rev-vdW-DF2 gives a nanosheet of GaAlSe$_{3}$ (space group C2/m) (thickness of 2 layers) an ionization potential of 6.05 eV.
r2SCAN gives substitutional O on the N site ($\mathrm{O_{N}}$) (site 6 of 8) in Ta$_{3}$Nb$_{5}$N$_{8}$ (space group P3m1) (12.5% O-doped) a lattice constant a of 2.942 Å, a lattice constant c of 23.28 Å, a mean distance from the doped site to its 6 nearest neighbours of 2.308 Å and a change in volume per atom of 0.592 %.
HSE06 predicts that a (101)-oriented Hf$_{4}$FePt surface (space group P4/mcc) (8.3 Å thick film) has a work function of 3.85 eV.
r2SCAN+D3(BJ) gives ScSb$_{5}$Se$_{3}$Te$_{6}$ (space group Cm) an energy of formation of -0.44 eV per atom.
vdW-DF3-opt2 gives Zr$_{8}$Cu (space group I4/mmm) (remark: doubtful: it includes the strain energy of another functional's geometry) an energy of formation of 0.04 eV per atom.
r2SCAN+D3(BJ) predicts that substitutional S on the N site ($\mathrm{S_{N}}$) (site 2 of 2) in orthorhombic BeSiN$_{2}$ (space group Pna2$_{1}$) (substitution level 1/32) has a net spin moment of the cell of 1 μB and a largest spin moment on one atom of 0.080 μB.
r2SCAN predicts that a (10$\bar{1}$0)-oriented Mg$_{3}$Y$_{3}$IrPt$_{2}$ surface (space group P$\bar{6}$2m) (12.6 Å thick film) has a mean distance to the nearest neighbour of 2.777 Å, a distance between the film's outermost nuclei of 11.16 Å and a shortest distance between two atoms of 2.653 Å.
HSE06 gives substitutional B on the Si site ($\mathrm{B_{Si}}$) in thortveitite-type Y$_{2}$Si$_{2}$O$_{7}$ (substitution level 1/6) a lattice constant a of 6.802 Å, a lattice constant b of 8.989 Å, a lattice constant c of 4.699 Å, a mean distance from the doped site to its 4 nearest neighbours of 1.489 Å and a change in volume per atom of -1.652 %.
HSE06 gives a (110)-oriented WNi$_{2}$ surface (space group Immm) (8.5 Å thick film) (remark: doubtful: it includes the strain energy of another functional's geometry) a surface energy of 2.66 J/m².
r2SCAN predicts that Zr substituting for Hf (11-fold site) in Hf3NbAl2 (space group P-3m1) (1 in 18) has a density of states within about 0.4 eV of the Fermi level of 0.750 states/eV per atom.
PET-MAD-S 1.6 (machine-learned potential) predicts that Ti$_{3}$Ir$_{2}$RhIn$_{3}$ (space group P$\bar{6}$2m) has a shear modulus (Hill average) of 47.18 GPa, a Young's modulus (Hill average) of 128.0 GPa, an elastic constant C11 of 234.5 GPa, an elastic constant C12 of 178.9 GPa, an elastic constant C13 of 85.20 GPa and an elastic constant C33 of 201.2 GPa.
r2SCAN+rVV10 predicts that neutral antisite Te on the Pb sublattice ($\mathrm{Te_{Pb}}$) in PbCd$_{3}$Se$_{2}$Te$_{2}$ (space group Pm) (32 atoms per supercell, pure elements as reference) (remark: doubtful: it includes the strain energy of another functional's geometry) has a defect formation energy of 1.93 eV.
mBEEF gives substitutional Bi on the P site ($\mathrm{Bi_{P}}$) (site 4 of 8) in Ta$_{3}$Nb$_{5}$P$_{8}$ (space group Cm) (substitution level 1/16) a density of states within about 0.4 eV of the Fermi level of 0.229 states/eV per atom.
PBEsol predicts that Sr5Sb4O15 (space group P-3m1) has a volume of 13.3 Å³ per atom.
PBEsol predicts that MgZnGeSiAs$_{4}$ (space group I$\bar{4}$) has a bulk modulus of 65 GPa.
optB88-vdW gives Ba$_{6}$O$_{5}$F (space group C2/m) (remark: doubtful: it includes the strain energy of another functional's geometry) an energy of formation of -3.04 eV per atom.
BLYP predicts that neutral H in an interstitial position ($\mathrm{H_{i}}$) in NaBiHf$_{2}$O$_{6}$ (space group R3) (periodic cell with 40 atoms) (remark: doubtful: the run may have ended in a false, metastable or unconverged electronic or spin state) has a net spin moment of the cell of 0.002 μB and a largest spin moment on one atom of 0.001 μB.
MS1 predicts that neutral antisite Au on the Ni sublattice ($\mathrm{Au_{Ni}}$) in Ni$_{2}$AuGa (space group P4/mmm) (periodic cell with 32 atoms) has a density of states within about 0.4 eV of the Fermi level of 0.439 states/eV per atom.
LDA gives MoCuAl$_{10}$ (space group P$\bar{1}$) a density of states within about 0.4 eV of the Fermi level of 0.491 states/eV per atom.
mBEEF predicts that Tl substituting for Al in Ti4Al (space group C2/c) (1 in 6) (remark: doubtful: it includes the strain energy of another functional's geometry) has a substitution energy of 0.73 eV.
PBEsol predicts that a (10$\bar{1}$1)-oriented Pd$_{2}$NiSn$_{4}$ surface (space group R$\bar{3}$m) (14.4 Å thick film) has a surface energy of 0.91 J/m².
r2SCAN predicts that Li$_{5}$CuO$_{4}$ (space group P$\bar{1}$) has a volume of 8.8 Å³ per atom.
r2SCAN gives the neutral Al vacancy ($\mathrm{V_{Al}}$) (site 6 of 6) in Al$_{6}$BP$_{7}$ (space group R3m) (periodic cell with 56 atoms) a mean outward shift of the defect site's first shell of neighbours of 0.003 Å and a largest shift of a host atom of 0.143 Å.
HSE06 gives a (001)-oriented Zr$_{2}$MoGe$_{6}$ surface (space group C222) (13.7 Å thick film) (remark: doubtful: it includes the strain energy of another functional's geometry) a surface energy of 1.61 J/m².